compound & space group & case & functional & remark & result & experiment \\
\hline
La₆PAs₅ & C2/m & (010)-oriented surface, 19.4 Å slab & DFT (r2SCAN) & - & electronic density of states near the Fermi level (within about 0.2 eV) 0.148 states/eV per atom & - \\
Sr5Bi2O2 & P4/mmm & - & DFT (r2SCAN) & - & elastic stiffness constant C33 88.19 GPa; elastic stiffness constant C44 26.51 GPa; ν (Hill average) 0.257; polycrystalline longitudinal sound velocity 3.805 km s⁻¹; polycrystalline shear wave velocity 2.177 km s⁻¹; elastic-constant Debye temperature T_D 234.2 K & - \\
ordered Cs₂PdTe₀.₅Se₁.₅ & Pm & - & MACE-MPA-0 (machine-learned potential) & - & elastic-constant Debye temperature T_D 143.6 K & - \\
Co₆Hf₃B₃SiGe₂ & Fmm2 & - & DFT (r2SCAN) & - & cell volume per atom 11.8 Å^3/atom & - \\
La3Rh9B2Ge & P-3m1 & - & DFT (r2SCAN) & - & electronic density of states near the Fermi level (within about 0.4 eV) 0.553 states/eV per atom & - \\
RhTa & P4/mmm & (101)-oriented surface, 18.2 Å slab & MVS & - & WF 4.44 eV & - \\
Al₃Ga₄Ba & P4/mmm & Sn substitutional on Al (8-fold site), substituted fraction x = 1/12 & DFT (PBEsol) & - & electronic density of states near the Fermi level (within about 0.4 eV) 0.294 states/eV per atom & - \\
SnTlCl₃ & P1̄ & neutral interstitial Sn, 30-atom cell, chemical potentials of the pure elements & r2SCAN+SOC & doubtful: it includes the strain energy of another functional's geometry & defect formation energy 1.73 eV & - \\
TiAg₂Te₃ & Cmc2₁ & - & DFT (PBEsol) & - & formation energy from the elements -0.20 eV/atom & - \\
SnNi₆Pt & P6̄m2 & neutral Ni vacancy defect (site 1 of 2), supercell size: 24 atoms & r2SCAN+rVV10 & - & electronic density of states near the Fermi level (within about 0.4 eV) 1.063 states/eV per atom; spin polarization near the Fermi level -55.85 %; total spin magnetic moment of the cell 9.912 μ_B; maximum local spin moment 0.633 μ_B & - \\
Y4SnTe4 & C2/m & Cd substituting for Y (next to 1 Sn and 5 Te), 12.5% Cd & r2SCAN+SOC & - & electronic density of states near the Fermi level (within about 0.4 eV) 0.214 states/eV per atom & - \\
Zn2SeTe & P3m1 & neutral Zn vacancy (site 4 of 8), 48-atom cell & hybrid DFT (HSE06) & doubtful: a hybrid seldom loses a moment, so this one has probably kept a false state from its start & calculated max. energy gap near E_F 1.774 eV; calculated highest occupied to lowest unoccupied eigenvalue gap 0.000 eV; total spin magnetic moment of the cell 0.001 μ_B; maximum local spin moment 0.057 μ_B & undoped ZnSe0.5Te0.5 (alloy, F-43m): band gap = 2.3 eV \\